First-principles data

According to HSE06, substitutional gold on the zirconium site in monoclinic ZrO₂ (No. 14) (spin-polarized, total moment 0 μB at charge state +1 and 1 μB at charge state 0) (remark: one charge is never the lowest (negative U)) has a donor level (+1/0) above E_v of 1.71 eV and a donor level (+1/0) below E_c of 3.58 eV.